DFT results

* AgPdSn in F-43m, in the AgAuSn lattice: r²SCAN density of states within about 0.2 eV of the Fermi energy 0.452 states/eV per atom, mean Fermi speed 9.819 10⁵ m/s, Hill shear modulus 6.91 GPa, aggregate Young's modulus Y (VRH) 19.98 GPa, C$_{11}$ 70.57 GPa, C$_{12}$ 58.10 GPa